- OH-terminated α-cristobalite SiO2(101) with 4.9 single Si-OH groups per nm², band of the O-H stretch of OH bonded to Hf and Si (one mode per cell) at the reacting site after the step Hf-O-H* + GaMe3 → Hf-O-GaMe2* + CH4 (earlier: HfCl4 binds at O-H and loses Cl as HCl, then H2O replaces the grafted group's Cl with OH, releasing HCl (three times)), 1.6 nm² supercell: r²SCAN+rVV10 (remark: not checked against measurements; the product may have lower forms) infrared intensity (per cell, field normal to the surface) 16 km/mol